Calculations on Mg₄Pd₅Sn₆ in R3m with r2SCAN (remark: metallic, and in good metals electrons carry most of the heat) yield a bulk-to-shear modulus ratio of 2.92, a longitudinal sound velocity of 4.25 km/s, a S-wave velocity VS of 2.06 km/s, an average acoustic velocity of 2.31 km/s, a Debye temperature of 249 K and a lower limit of lattice thermal conductivity of 0.61 W/(m·K).

With r2SCAN, we obtain for Ni3Ge in P63/mmc an imaginary part of the interband dielectric function at 0.5 eV of 70, an imaginary part of the interband dielectric function at 0.75 eV of 41, an imaginary part of the interband dielectric function at 1 eV of 32, an imaginary part of the interband dielectric function at 1.25 eV of 41, an imaginary part of the interband dielectric function at 1.5 eV of 36 and an imaginary part of the interband dielectric function at 2 eV of 19.

With r2SCAN, we obtain for La₂TiPd₃Ge₄ in P4̄m2 a L* value of 77, an a* of 1, a CIELAB b* (+ yellow, − blue) of 5 and a CIELAB chroma C* of 5.

With r2SCAN, we obtain for YPuO₂Te in I4mm an EFG tensor eigenvalue Vzz for Te of -2.44 ×10²¹ V/m² and a quadrupole asymmetry parameter for tellurium of 0.43.